First-principles data

Task: estimate the perturbation theory (r²SCAN) result for silver indium sulfide [P4̄m2] (temperature: 600, bands: hse06, carriers: holes, doping: 19).
Answer: optical dielectric constant (AMSET input) 6.7

Task: estimate the perturbation theory (r²SCAN) result for Sn₃As₄ [P4̄3m] (temperature: 900, bands: hse06, carriers: electrons, doping: 19).
Answer: optical dielectric constant (AMSET input) 14.9

Task: estimate the perturbation theory (r²SCAN) result for NaAlBiSb₃ [Pnma] (temperature: 600, bands: hse06, carriers: electrons, doping: 19).
Answer: optical dielectric constant (AMSET input) 14.9

Task: estimate the perturbation theory (r²SCAN) result for CdInGaSnO₆ [R3] (temperature: 300, bands: hse06, carriers: electrons, doping: 19).
Answer: optical dielectric constant (AMSET input) 4.4

Task: estimate the perturbation theory (r²SCAN) result for Au₃ScO₆ [P1̄] (temperature: 900, bands: hse06, carriers: electrons, doping: 19).
Answer: optical dielectric constant (AMSET input) 6.5

Task: estimate the perturbation theory (r²SCAN) result for ordered Ge₁.₅Si₀.₅Te₃ [R3] (temperature: 600, bands: hse06, carriers: electrons, doping: 19).
Answer: optical dielectric constant (AMSET input) 10.0

Task: estimate the perturbation theory (r²SCAN) result for SrZrN₂ [R3̄m] (temperature: 300, bands: hse06, carriers: electrons, doping: 19).
Answer: optical dielectric constant (AMSET input) 9.1

Q: What does perturbation theory (r²SCAN) give for LuCoTe [F-43m] (temperature: 300, bands: hse06, carriers: holes, doping: 19)?
A: The optical dielectric constant (AMSET input) is 17.3.

Q: What does perturbation theory (r²SCAN) give for ordered KGa₀.₅Al₀.₅Sn₂ [P2₁] (temperature: 900, bands: hse06, carriers: electrons, doping: 19)?
A: The optical dielectric constant (AMSET input) is 18.5.

Q: What does perturbation theory (r²SCAN) give for NaInTe₂ [I4̄2d] (temperature: 300, bands: hse06, carriers: electrons, doping: 19)?
A: The optical dielectric constant (AMSET input) is 5.7.

Task: estimate the perturbation theory (r²SCAN) result for Cd₂Te₃O₈ [C2].
Answer: optical dielectric constant (AMSET input) 3.5

Task: estimate the perturbation theory (r²SCAN) result for stibnite antimony trisulfide.
Answer: optical dielectric constant (AMSET input) 11.2

Q: What does perturbation theory (r²SCAN) give for BiAsTe₃ [R3m] (temperature: 600, bands: hse06, carriers: holes, doping: 19)?
A: The optical dielectric constant (AMSET input) is 33.7.

Q: What does perturbation theory (r²SCAN) give for ordered Cs₀.₅Na₀.₅SnSb [R3m]?
A: The optical dielectric constant (AMSET input) is 10.7.

Q: What does perturbation theory (r²SCAN) give for Ti₃Co₂Cu₂Sb₄ [P4̄m2] (temperature: 300, bands: hse06, carriers: electrons, doping: 19)?
A: The optical dielectric constant (AMSET input) is 21.8.

Task: estimate the perturbation theory (r²SCAN) result for ReTeS [F4̄3m] (temperature: 600, bands: hse06, carriers: holes, doping: 19).
Answer: optical dielectric constant (AMSET input) 15.4

Q: What does perturbation theory (r²SCAN) give for ordered SiTe₀.₅S₀.₅ [P1] (temperature: 900, bands: hse06, carriers: holes, doping: 19)?
A: The optical dielectric constant (AMSET input) is 7.8.

Q: What does perturbation theory (r²SCAN) give for MgZn3Te4 [I-42m]?
A: The optical dielectric constant (AMSET input) is 7.0.

Q: What does perturbation theory (r²SCAN) give for Ge4Te3S [R-3m] (temperature: 600, bands: hse06, carriers: electrons, doping: 19)?
A: The optical dielectric constant (AMSET input) is 21.6.

Q: What does perturbation theory (r²SCAN) give for ordered Cd₀.₅Zn₀.₅O [P3m1]?
A: The optical dielectric constant (AMSET input) is 6.0.

Task: estimate the perturbation theory (r²SCAN) result for Si2Te3 [C2/m] (temperature: 900, bands: hse06, carriers: electrons, doping: 19).
Answer: optical dielectric constant (AMSET input) 7.1

Q: What does perturbation theory (r²SCAN) give for Ca₇Ge₂Bi₂ [R3̄m] (temperature: 900, bands: hse06, carriers: holes, doping: 19)?
A: The optical dielectric constant (AMSET input) is 9.1.

Task: estimate the perturbation theory (r²SCAN) result for CaSn4Te5 [Imm2] (temperature: 600, bands: hse06, carriers: holes, doping: 19).
Answer: optical dielectric constant (AMSET input) 34.0

Q: What does perturbation theory (r²SCAN) give for Li2HfTiIr2GeSi [R3m] (temperature: 900, bands: hse06, carriers: holes, doping: 19)?
A: The optical dielectric constant (AMSET input) is 16.0.

Task: estimate the perturbation theory (r²SCAN) result for silicon ditelluride [Fdd2] (temperature: 900, bands: hse06, carriers: electrons, doping: 19).
Answer: optical dielectric constant (AMSET input) 6.9

Q: What does perturbation theory (r²SCAN) give for AgAuSiSe₃ [Cc] (temperature: 600, bands: hse06, carriers: electrons, doping: 19)?
A: The optical dielectric constant (AMSET input) is 8.0.

Task: estimate the perturbation theory (r²SCAN) result for AuAsTe [C2/c] (temperature: 600, bands: hse06, carriers: holes, doping: 19).
Answer: optical dielectric constant (AMSET input) 29.8

Task: estimate the perturbation theory (r²SCAN) result for Ga2SbAs [I-42d].
Answer: optical dielectric constant (AMSET input) 13.5

Task: estimate the perturbation theory (r²SCAN) result for AgCuSiTe3 [Cc] (temperature: 600, bands: hse06, carriers: holes, doping: 19).
Answer: optical dielectric constant (AMSET input) 13.1

Q: What does perturbation theory (r²SCAN) give for Se2S [C2] (temperature: 900, bands: hse06, carriers: electrons, doping: 19)?
A: The optical dielectric constant (AMSET input) is 6.6.

Q: What does perturbation theory (r²SCAN) give for LaCuTeSe [P21/c]?
A: The optical dielectric constant (AMSET input) is 11.2.

Task: estimate the perturbation theory (r²SCAN+U) result for CuSeCl5 [C2] (temperature: 300, bands: hse06, carriers: electrons, doping: 19).
Answer: optical dielectric constant (AMSET input) 6.0